Calculated properties

Compound  Space group  Theory  Result
Li4CrO(PO4)2  P-1  r2SCAN+U  magnetisation 0.14 T
ordered La3SbSe1.5S0.5  C2/m  r2SCAN+rVV10  band centre from the Fermi level (filled shells, Sb 5p) -2.44 eV; electrons per atom (filled shells, Se 4p) 4.5; band centre from the Fermi level (filled shells, Se 4p) -4.32 eV; electrons per atom (filled shells, S 3p) 4.5; band centre from the Fermi level (filled shells, S 3p) -4.57 eV
Bi25O39As  P1  r²SCAN  nearest neighbours (As–O) 1.70 Å; nearest neighbours (Bi–O) 2.08 Å
YAuSe2  Ima2  r²SCAN  energy above hull 88 meV/atom; cohesive energy 4.47 eV/atom; density 7.71 g/cm³; formation energy with spin-orbit coupling -1.312 eV/atom
La3AuN  Ima2  r2SCAN+rVV10  reflectance (450 nm) 42 %; reflectance (550 nm) 51 %; reflectance (633 nm) 51 %; reflectance (650 nm) 51 %
Mg5Rb2As4  Cmcm  r2SCAN + SOC  valence spin splitting 0.00 meV; valence spin splitting coefficient α 0.00 eV Å; conduction spin splitting 0.00 meV; conduction spin splitting coefficient α 0.00 eV Å
CrTiO8S  P1  r²SCAN  bulk over shear modulus 1.81; longitudinal sound speed 4.71 km/s; transverse sound speed 2.66 km/s; mean sound speed 2.96 km/s; Debye temperature 359 K; minimum lattice thermal conductivity 0.93 W/(m K)
Ga8Ir3Dy3  Immm  r²SCAN  shear modulus 61.4 GPa; Young's modulus 156 GPa; Poisson ratio 0.27; density 10.8 g/cm³; hydrostatic bulk modulus 111 GPa; universal anisotropy index 0.19
Pd2Ba7Na3  Cmmm  r²SCAN  unscreened plasma energy of free electrons 2.17 eV; least unscreened plasma energy over polarisations 1.87 eV; lowest plasmon 6.28 eV; plasmonic quality −ε1/ε2 at 633 nm 1.1; sunlight absorbed by an opaque piece 43 %; daylight through a 10 nm film 64 %
CsZn3F9  P6/mmm  r²SCAN  interband ε2 (3 eV) 0.05; interband ε2 (5 eV) 0.04
Cu4LaSi3  P4/mmm  r²SCAN  colour CIELAB (L*) 68; colour CIELAB (a*) 4; colour CIELAB (b*) -6; colour CIELAB (C*) 7
GaMgBO4  Cmcm  r²SCAN  electron density of states mass 0.42 m_e; effective density of conduction states at 300 K 6.7e+18 per cm³; distance to the next conduction band 1.86 eV; hole mass 2.0 m_e; hole density of states mass 2.9 m_e; effective density of valence states at 300 K 1.2e+20 per cm³
AlInSeS2  Cmc2_1  r2SCAN+rVV10  energy above hull 29 meV/atom; cohesive energy 4.00 eV/atom; density 4.05 g/cm³
Rb2KSbF6  R3  r²SCAN  volume 20 Å³ per atom
Zn2Au3Ta  P4/mmm  r²SCAN  states at the Fermi level per eV per atom of its element (Ta 5d) 0.86; states at the Fermi level per eV per atom of its element (Au 5d) 0.082; states at the Fermi level per eV per atom of its element (Zn 3d) 0.005
YKS2  R-3m  r2SCAN+rVV10 shifted to the HSE06 gap  refractive index at long wavelengths 2.14; electronic permittivity 4.56; refractive index at 589 nm 2.23; birefringence at long wavelengths 0.092; birefringence at 589 nm 0.114; Abbe number 17
Pb2RbF5  Immm  r²SCAN  electron mass (along a) 0.67 m_e; electron mass (along b) 0.69 m_e; electron mass (along c) 0.71 m_e
Pt2LaSb2  P4/nmm  r²SCAN  reflectance (450 nm) 47 %; reflectance (550 nm) 51 %; reflectance (633 nm) 50 %; reflectance (650 nm) 50 %
PaMnRa3S6  R-3c  r2SCAN+rVV10  field gradient Vzz (Ra) 13.0 ×10²¹ V/m²; field gradient's asymmetry (Ra) 0.02; field gradient Vzz (Mn) -0.80 ×10²¹ V/m²; field gradient's asymmetry (Mn) 0.00; quadrupole coupling size (Mn) 6.42 MHz; highest NQR line (Mn) 1.93 MHz
Y6Au2C  P21/c  r²SCAN  states at the Fermi level per eV per atom of its element (Y 4d) 1.30; states at the Fermi level per eV per atom of its element (Au 5d) 0.082; states at the Fermi level per eV per atom of its element (C 2p) 0.22
La7PN5  Cmcm  r²SCAN  electrons per atom (filled shells, N 2p) 3.9; band centre from the Fermi level (filled shells, N 2p) -2.74 eV
SrZrN2  P4/nmm  r²SCAN  electron mass (in the ab plane) 0.25 m_e
NbPCl10  P-1  r2SCAN+rVV10  bulk over shear modulus 1.75; longitudinal sound speed 2.89 km/s; transverse sound speed 1.65 km/s; mean sound speed 1.83 km/s; Debye temperature 185 K; minimum lattice thermal conductivity 0.39 W/(m K)
TiAcO3Cl  C2/m  r²SCAN  volume 18 Å³ per atom
K3TlNp2Se6  C2/m  r2SCAN+rVV10 shifted to the HSE06 gap  refractive index at 589 nm (at 13° from c) 2.41; refractive index at 589 nm (at 26° from a) 2.60; refractive index at 589 nm (along b) 2.80
AlCa2Si3  Imm2  r²SCAN  electrons per atom (filled shells, Al 3p) 2.6; band centre from the Fermi level (filled shells, Al 3p) -3.30 eV; electrons per atom (filled shells, Si 3p) 3.4; band centre from the Fermi level (filled shells, Si 3p) -3.43 eV
YFrTe4  P4/nbm  r2SCAN+rVV10  energy above hull 0.0 meV/atom; density 6.05 g/cm³; formation energy with spin-orbit coupling -1.103 eV/atom
La6SiP2Se3  C2/m  r2SCAN+rVV10  mean interband ε2 from 800 to 2500 nm 2.8
NiTa2Te6  C2/m  r2SCAN+rVV10  elastic constant (C46) -8.7 GPa
ReAmH9  P6_3/mmc  HSE06  calculated band gap 1.3 eV
YAuSnS3  Cmcm  r2SCAN + SOC  valence spin splitting 0.00 meV; valence spin splitting coefficient α 0.00 eV Å; conduction spin splitting 0.00 meV; conduction spin splitting coefficient α 0.00 eV Å
YRuSb2  P4/nmm  r²SCAN  plasma frequency 4.62 eV; rms Fermi velocity 7.62 ×10⁵ m/s; resistivity times mean free path 19.5 ×10⁻¹⁶ Ω m²; lowest plasma frequency 2.54 eV; highest plasma frequency 5.36 eV; resistivity times mean free path along best axis 15.4 ×10⁻¹⁶ Ω m²